[r2SCAN] RbAg₃Se₂ (C2/m, No. 12): lattice vibrational free energy at 50 K = 14 meV atom⁻¹, lattice vibrational free energy at 100 K = 4 meV atom⁻¹, lattice vibrational free energy at 200 K = -31 meV atom⁻¹, lattice vibrational free energy at 298 K = -78 meV atom⁻¹, lattice vibrational free energy at 600 K = -266 meV atom⁻¹, lattice vibrational free energy at 1000 K = -576 meV atom⁻¹
[r²SCAN+rVV10] NaClO₄·2H₂O (P1̄, No. 2): lattice vibrational free energy at 50 K = 157 meV atom⁻¹, lattice vibrational free energy at 100 K = 155 meV atom⁻¹, lattice vibrational free energy at 200 K = 144 meV atom⁻¹, lattice vibrational free energy at 298 K = 128 meV atom⁻¹, lattice vibrational free energy at 600 K = 51 meV atom⁻¹, lattice vibrational free energy at 1000 K = -98 meV atom⁻¹
[r2SCAN] α-magnesium sulphate: lattice vibrational free energy at 50 K = 98 meV atom⁻¹, lattice vibrational free energy at 100 K = 97 meV atom⁻¹, lattice vibrational free energy at 200 K = 91 meV atom⁻¹, lattice vibrational free energy at 298 K = 79 meV atom⁻¹, lattice vibrational free energy at 600 K = 11 meV atom⁻¹, lattice vibrational free energy at 1000 K = -128 meV atom⁻¹
[r2SCAN] Ag₆MnGeS₈ (F4̄3m, No. 216): lattice vibrational free energy at 50 K = 30 meV atom⁻¹, lattice vibrational free energy at 100 K = 24 meV atom⁻¹, lattice vibrational free energy at 200 K = 0.0 meV atom⁻¹, lattice vibrational free energy at 298 K = -35 meV atom⁻¹, lattice vibrational free energy at 600 K = -183 meV atom⁻¹, lattice vibrational free energy at 1000 K = -439 meV atom⁻¹